Crystal & Space group & Case & Method & Remark & Result \\
\hline
HfNiSi₂(100) surface & P4/nmm & 3.7 Å thin film & r2SCAN+rVV10 & doubtful & electronic DOS in a window of about ±0.2 eV centered on the Fermi energy 0.573 states/eV per atom \\
alpha-NiMoO₄ & C2/m & Zr substitutional on Mo (site 2 of 2), on 1 of 4 sublattice sites & r2SCAN+rVV10 & - & cell spin magnetic moment 6 μ_B; largest local magnetic moment (spin contribution) 1.644 μ_B \\
Hf2Ti3VN6 & Pm & O substituting for N (next to 2 Hf, 2 Ti and 2 V), 1 in 12 & r2SCAN & - & near-EF spin polarization 2.93 % \\
Sn₄SiGe₅ & Cm & neutral Sn vacancy (site 3 of 4), supercell size: 30 atoms, reference: pure elements & r2SCAN+SOC & doubtful: it includes the strain energy of another functional's geometry & defect formation energy 1.71 eV \\
La₈SiGeP₄Se₂ & P-1 & - & PET-MAD-S 1.6 (machine-learned potential) & - & bulk modulus 63 GPa \\
YRh₂Zn₃ & P6/mmm & - & r2SCAN & - & electronic DOS in a window of about ±0.4 eV centered on the Fermi energy 0.571 states/eV per atom \\
TaWIr₃Co₃ & Amm2 & - & LDA & doubtful: the result may owe much to the strain of another method's geometry & electronic DOS in a window of about ±0.4 eV centered on the Fermi energy 0.777 states/eV per atom \\
ZnIn₂SnAs₄ & I-42m & Te substitutional on As, on 1 of 16 sublattice sites & LDA & doubtful: it includes the strain energy of another functional's geometry & substitution energy E_sub 0.35 eV \\
Ca₂BiSbO₆ & R3 & neutral Ca-on-Sb antisite defect, 40-atom host supercell & r2SCAN0 & - & computed energy gap between occupied and unoccupied states 2.134 eV; cell spin magnetic moment 3 μ_B; largest local magnetic moment (spin contribution) 0.363 μ_B \\
Sr₃SbBr₃ & Pm-3m & neutral Sb-on-Br antisite defect, supercell size: 28 atoms, reference: pure elements & r2SCAN+D3(BJ) & doubtful: it includes the strain energy of another functional's geometry & defect formation energy 4.56 eV \\
BaCu₂P₂(100) surface & I4/mmm & 7.9 Å thin film & HSE06 & doubtful & electronic DOS in a window of about ±0.2 eV centered on the Fermi energy 0.355 states/eV per atom \\
Ta2WMo2S10 & - & neutral W-on-Ta antisite (site 1 of 2) in a sheet, 30-atom cell, from the pure elements & PBEsol & - & defect formation energy 0.58 eV \\